(001) monoclinic calcium dysprosium tantalum oxide Ca₂DyTaO₆ surface (P2₁/c)
functional: r²SCAN
E_surf: 1.25 J/m2

(201̄) monoclinic HoMoO₄Cl surface (C2/m)
functional: r²SCAN
E_surf: 0.47 J/m2